Crystal, Case, Functional, Remark, C_Q (e²qQ/h) of ⁶⁷Zn [MHz]
non-crystalline InGaZnO4, "Zn atom (bonded to 5 O at 2.03 to 2.35 Å), defect-free, quenched sample 5", r2SCAN with semicore states, such values missed their lab check; a learned potential made the glass, -8.9